Nb3Se5 (P1) | r²SCAN | cell parameter a 6.089 Å | cell parameter along the b axis 7.471 Å | unit-cell parameter c 8.282 Å
Nb2Pt, (101) slab, thickness: approx. 12 Å | PBEsol | cell parameter a 5.179 Å | cell parameter along the b axis 5.179 Å | mean NN distance 2.623 Å | vertical distance between the top and bottom atoms 10.29 Å
VPd3Te8 (C2/m) | r²SCAN (remark: not the ground state) | cell parameter a 11.00 Å | cell parameter along the b axis 8.093 Å | unit-cell parameter c 8.862 Å
N8TaY3Zr3 (R-3m), substitutional Pb impurity at the Zr site (PbZr), 1 of 12 replaced | r²SCAN | cell parameter a 6.574 Å | unit-cell parameter c 16.54 Å | average distance from the impurity site to the 6 nearest atoms 2.466 Å | volume change per atom 1.580 %